When an O atom (of a hydroxyl; neighbours Zn at 2.02 Å (which has 5 O), Zn at 2.08 Å (4 O), In at 2.39 Å (6 O); H at 0.979 Å; 0.98 Å from the defect) at interstitial H (charge +1; as a hydroxyl; nearest metals Zn at 2.4 Å, Zn at 2.5 Å, Zn at 2.5 Å, In at 2.7 Å and Ga at 2.9 Å) in non-crystalline InGaZnO4 is calculated with r²SCAN ΔSCF (remark: a learned potential made the glass; without the cell's charged background, about 0.2 eV higher per unit of positive charge), the ΔBE(O 1s) relative to the O mean in the defect-free film is 1.15 eV.
When an O atom (bonded to 2 Si at 1.64 to 1.65 Å with an angle of 128°; 3.3 Å from the defect's centre; 0.9 Å into the amorphous SiO2 from the interface) at a Si dangling bond (backed by three Si, a centre of the Pb family) (charge +1; 1.1 Å into the Si from the interface) in a stack of SiO2 on (110)-oriented Si is calculated with HSE06 ΔSCF (remark: atoms' shifts narrowly missed their lab check; one small model of the interface), the O 1s chemical shift from the average binding energy in the bulk-like region of the amorphous SiO2 in the absence of the defect is -0.54 eV.
When an O atom (bonded to 1 Al at 1.78 Å, 1 Ga at 1.84 Å and 1 Zn at 2.03 Å; 3.4 Å from the defect's centre; 1.2 Å into the amorphous InGaZn4O7 from the interface) at an O vacancy with added NH (charge 0; at the interface) in a stack of amorphous InGaZn4O7 capped with amorphous Al2O3 is calculated with r²SCAN ΔSCF on HSE06 geometries (remark: atoms' shifts narrowly missed their lab check; one small model of the interface; includes a wider rearrangement of the stack; atoms move off their sites), the change in the same atom's O 1s binding energy on introducing the defect is -1.27 eV.
When an O atom (in CO; bonded to C) of reacted COS (split into CO (on Ru) and S (on Ru)) on bare Ru(0001) (coverage 0.99 per nm²) is calculated with r²SCAN ΔSCF on r²SCAN+rVV10 geometries (remark: not checked against measurements; other products may be lower), the O 1s binding energy plus the adsorbate-free surface's work function minus the 1s binding energy of O bonded to C in gaseous COS is -3.66 eV, the initial-state contribution to the O 1s core-level shift relative to O bonded to C in gas-phase COS, with the work function of the adsorbate-free surface added is -0.34 eV and the electronic relaxation part of the work-function-corrected oxygen 1s XPS shift vs. O attached to C in COS vapour (Φ of the adsorbate-free surface added) is -3.32 eV.
We ran LAK ΔSCF on r²SCAN geometries on an O atom (neighbours In at 2.13 Å (which has 5 O), In at 2.20 Å (6 O), In at 2.22 Å (5 O), In at 2.52 Å (6 O); 2.34 Å from the defect) at an O vacancy (charge +2; the missing O was bonded to 3 In and 1 Zn; nearest metals In at 2.1 Å, Zn at 2.1 Å, In at 2.3 Å, In at 2.7 Å and In at 3.3 Å) in a-InGaZnO (In:Ga:Zn = 2:1:2) (remark: not checked against measurements; a learned potential made the glass; without the cell's charged background, about 0.2 eV higher per unit of positive charge) and found that its ΔBE(O 1s) relative to the O mean in the defect-free film is -0.48 eV.
When an O atom (bonded to 4 Hf at 2.13 to 2.28 Å; 4.8 Å into the amorphous HfO2 from the interface) in a stack of amorphous In2O3 capped with amorphous HfO2 is calculated with HSE06 ΔSCF (remark: atoms' shifts narrowly missed their lab check; one small model of the interface; includes this model's interface dipole), the O 1s CLS vs. mean BE inside a-In2O3 is -0.05 eV.
We ran LAK ΔSCF on r²SCAN geometries on an O atom (neighbours Ga at 1.89 Å (which has 5 O), In at 2.03 Å (4 O), In at 2.17 Å (5 O); 2.61 Å from the defect) at an O vacancy (charge +2; the missing O was bonded to 4 In; nearest metals In at 2.4 Å, Ga at 2.4 Å, In at 2.6 Å, In at 2.7 Å and In at 2.7 Å) in a-InGaZnO (In:Ga:Zn = 3:1:1) (remark: not checked against measurements; a learned potential made the glass; the structure isn't a minimum in HSE06; without the cell's charged background, about 0.2 eV higher per unit of positive charge) and found that its ΔBE(O 1s) relative to the O mean in the defect-free film is 0.84 eV.
We ran r²SCAN ΔSCF on an O atom (neighbours Ga at 1.79 Å (which has 4 O), In at 2.08 Å (5 O), In at 2.31 Å (6 O); 2.77 Å from the defect) at an O vacancy holding one H (charge -1; as H on metal; the missing O was bonded to 1 In and 2 Ga; nearest metals Ga at 1.9 Å, In at 2.5 Å, Ga at 2.7 Å, In at 3.0 Å and In at 3.6 Å) in a-InGaZnO (In:Ga:Zn = 1:2:1) (remark: not checked against measurements; a learned potential made the glass; metals trap two of the electrons, and in HSE06 such forms are almost never as stable as charge +1; includes a lasting rearrangement of the glass; without the cell's charged background, about 0.2 eV higher per unit of positive charge) and found that its ΔBE(O 1s) relative to the O mean in the defect-free film is -0.17 eV.
When an O atom (of a hydroxyl; neighbours Ga at 1.95 Å (which has 4 O), Zn at 2.02 Å (4 O), Zn at 2.25 Å (5 O); H at 0.979 Å; 0.98 Å from the defect) at interstitial H (charge -1; as a hydroxyl; nearest metals Ga at 2.3 Å, Zn at 2.5 Å, Zn at 2.5 Å, Zn at 2.5 Å and Ga at 2.6 Å) in amorphous In-Ga-Zn oxide (In:Ga:Zn = 4:2:3) is calculated with HSE06 ΔSCF on r²SCAN geometries (remark: a learned potential made the glass; it may ionize in a larger cell; metals trap two of the electrons, and in HSE06 such forms are almost never as stable as charge +1; without the cell's charged background, about 0.2 eV higher per unit of positive charge), the ΔBE(O 1s) relative to the O mean in the defect-free film is 1.90 eV.
We ran HSE06 ΔSCF on r²SCAN+rVV10 geometries on an O atom (bonded to S, and to Si of the surface) of intact adsorbed MeSO3H on SiO2 (amorphous, dried, strained and exposed Si, free OH: 1.4/nm²) (surface coverage 0.69 nm⁻²) (remark: not checked against measurements; one small patch, and a learned potential made the glass; the surface is metastable, as it has a lower form; at best metastable, as a reacted form is lower) and found that its O 1s binding energy shift relative to O bonded to S in gas-phase methanesulfonic acid is 1.34 eV.
When an O atom (bonded to 2 Si at 1.60 to 1.63 Å with an angle of 156°; 2.5 Å from the defect's centre; 4.5 Å into the amorphous SiO2 from the electrode's outer plane) at F on O's site (2.1 Å into the amorphous SiO2 from the electrode's outer plane) in a stack of amorphous HfO2 and amorphous SiO2 between TiN(001) electrodes with 1.7 more O per nm² is calculated with r²SCAN ΔSCF (remark: atoms' shifts narrowly missed their lab check; one small model of the interface; the shift's zero is unsure by a few tenths of an eV; includes this model's interface dipole), the O 1s CLS vs. the mean BE 3–5.5 Å from the metal in defect-free a-HfO2 is 1.87 eV.
We ran PBEsol ΔSCF on r²SCAN geometries on an O atom (bonded to 1 Ti at 1.82 Å and 1 Hf at 1.95 Å with an angle of 119°; 1.9 Å into the monoclinic HfO2(010) from the electrode's outer plane) in a stack of MIM structure with a monoclinic HfO2(010) dielectric, TiN(001) electrodes and 3.7 × 10¹⁴ cm⁻² of excess O (remark: atoms' shifts narrowly missed their lab check; one small model of the interface; the shift's zero is unsure by a few tenths of an eV) and found that its O 1s binding energy shift relative to the average in monoclinic HfO2(010) at 3 to 5.5 Å from the metal is -0.89 eV, its initial-state term of the O 1s XPS chemical shift, measured from the mean peak position in monoclinic HfO2(010) at a distance of 3 to 5.5 Å from the metal is -0.22 eV and its O 1s binding-energy shift due to final-state screening, relative to the mean line in the monoclinic HfO2(010) at distances of 3 to 5.5 Å from the metal is -0.67 eV.
When an O atom (neighbours Zn at 1.92 Å (which has 4 O), Zn at 1.99 Å (3 O), Zn at 2.09 Å (4 O); H at 2.29 Å; 1.69 Å from the defect) at an O vacancy holding one H (charge -1; as H on metal; the missing O was bonded to 1 In, 1 Ga and 2 Zn; nearest metals Zn at 1.9 Å, Ga at 1.9 Å, In at 2.2 Å, Zn at 2.3 Å and Zn at 3.4 Å) in a-InGaZnO (In:Ga:Zn = 5:1:6) is calculated with r²SCAN ΔSCF (remark: not checked against measurements; a learned potential made the glass; it may ionize in a larger cell; metals trap two of the electrons, and in HSE06 such forms are almost never as stable as charge +1; without the cell's charged background, about 0.2 eV higher per unit of positive charge), the ΔBE(O 1s) relative to the O mean in the defect-free film is -1.34 eV.
We ran r²SCAN ΔSCF on a vacancy of Zr in ZrSiO4 in I41/amd (charge -4, atom: O with 1 Si at 1.59 Å and 1 Zr at 2.06 Å, 2.2 Å from the defect) (remark: such values missed their lab check) and found that its O 1s core-level binding energy shift from the defect-free crystal is -2.22 eV, its O 1s initial-state CLS vs. defect-free bulk is -2.25 eV and its final-state relaxation contribution to the O 1s BE shift from the perfect-lattice value is 0.03 eV.
We ran HSE06 ΔSCF on r²SCAN geometries on an O atom (neighbours Zn at 1.99 Å (which has 3 O), Zn at 2.02 Å (4 O), In at 2.13 Å (6 O), In at 2.30 Å (6 O)) in amorphous In-Zn-O with In:Zn = 1:3 (quenched, defect-free, sample ID 4) (remark: not checked against measurements; a learned potential made the glass) and found that its ΔBE(O 1s) relative to the O mean in the defect-free film is 0.41 eV.
When an O atom (bonded to 2 Zn at 1.95 to 2.10 Å, 1 In at 2.12 Å and 1 Hf at 2.29 Å; 0.9 Å into the amorphous InGaZn4O7 from the interface) in a stack of amorphous HfO2 on amorphous InGaZn4O7 is calculated with r²SCAN ΔSCF on HSE06 geometries (remark: atoms' shifts narrowly missed their lab check; one small model of the interface), the O 1s CLS vs. mean BE inside a-InGaZn4O7 is 0.09 eV.
We ran HSE06 ΔSCF on r²SCAN geometries on C on Al's site next to F on O's site in alpha-Al2O3 in R-3c (charge 0, atom: O with 1 C at 1.52 Å and 3 Al at 1.95 to 2.10 Å, 1.5 Å from the defect) (remark: such values missed their lab check) and found that its O 1s core-level binding energy shift from the defect-free crystal is 0.84 eV.
When an O atom (in HO2; bonded to H and O) of reacted O3 (split into OH (with H from the slab, on Si) and HO2 (with H from the slab, on Si)) on 4H-SiC(0001), with one H on each top Si atom (coverage 1.02 per nm²) is calculated with HSE06 ΔSCF on r²SCAN+rVV10 geometries (remark: not checked against measurements; other products may be lower; less sure, as electrons probably drifted into a level that the hole pulls down), the O 1s CLS vs. O-bonded O in gas-phase O3 is -2.94 eV.
When an O atom (neighbours Ga at 1.80 Å (which has 4 O), In at 2.05 Å (5 O), Zn at 2.18 Å (5 O); 2.7 Å from the defect) at interstitial H (charge -1; as H on metal; nearest metals Zn at 1.6 Å, Ga at 1.8 Å, Zn at 2.8 Å, Zn at 2.9 Å and Ga at 2.9 Å) in amorphous In-Ga-Zn oxide (In:Ga:Zn = 1:3:2) is calculated with LAK ΔSCF on r²SCAN geometries (remark: not checked against measurements; a learned potential made the glass; usually not the lowest form at this charge; without the cell's charged background, about 0.2 eV higher per unit of positive charge), the ΔBE(O 1s) relative to the O mean in the defect-free film is -0.70 eV.
When an O atom (of a hydroxyl; neighbours Ga at 1.91 Å (which has 5 O), Ga at 2.08 Å (5 O), In at 2.52 Å (6 O); H at 0.978 Å; 0.98 Å from the defect) at interstitial H (charge +1; as a hydroxyl; nearest metals Ga at 2.4 Å, In at 2.4 Å, Ga at 2.6 Å, Ga at 2.6 Å and In at 2.8 Å) in amorphous In-Ga-O with In:Ga = 2:1 is calculated with HSE06 ΔSCF on r²SCAN geometries (remark: a learned potential made the glass; includes a lasting rearrangement of the glass; without the cell's charged background, about 0.2 eV higher per unit of positive charge), the ΔBE(O 1s) relative to the O mean in the defect-free film is 1.80 eV.
When N on C's site next to O on C's site in C in Fd-3m (charge -1, atom: O with 2 C at 1.37 Å, part of the defect) is calculated with PBEsol ΔSCF on r²SCAN geometries (remark: such values missed their lab check), the O 1s BE shift referenced to the O_i defect with charge 0 is -1.28 eV.
We ran HSE06 ΔSCF on an O atom (bonded to 1 Zn at 2.03 Å and 3 In at 2.06 to 2.25 Å; 4.9 Å into the amorphous In3GaZn2O8 from the interface) in a stack of amorphous In3GaZn2O8 capped with amorphous HfO2 (remark: atoms' shifts narrowly missed their lab check; one small model of the interface) and found that its O 1s CLS vs. mean BE inside a-In3GaZn2O8 is 0.25 eV.
We ran r²SCAN ΔSCF on an O atom (of a hydroxyl; neighbours In at 2.12 Å (which has 5 O), Zn at 2.24 Å (5 O), In at 2.28 Å (6 O); H at 1.009 Å; 1.01 Å from the defect) at interstitial H (charge +1; as a hydroxyl; nearest metals Zn at 2.5 Å, In at 2.7 Å, In at 2.7 Å, In at 2.7 Å and Zn at 2.9 Å) in a-InGaZnO (In:Ga:Zn = 2:1:3) (remark: a learned potential made the glass; includes a lasting rearrangement of the glass; without the cell's charged background, about 0.2 eV higher per unit of positive charge) and found that its ΔBE(O 1s) relative to the O mean in the defect-free film is 1.15 eV.
When an O atom (neighbours In at 2.08 Å (which has 5 O), In at 2.13 Å (5 O), In at 2.38 Å (6 O), In at 2.64 Å (6 O); 3.89 Å from the defect) at an O vacancy (charge 0; the missing O was bonded to 4 In; nearest metals In at 1.8 Å, In at 2.2 Å, In at 2.9 Å, In at 3.0 Å and In at 3.1 Å) in non-crystalline In2O3 is calculated with HSE06 ΔSCF on r²SCAN geometries (remark: not checked against measurements; a learned potential made the glass; it may ionize in a larger cell; includes a lasting rearrangement of the glass), the ΔBE(O 1s) relative to the O mean in the defect-free film is -0.25 eV.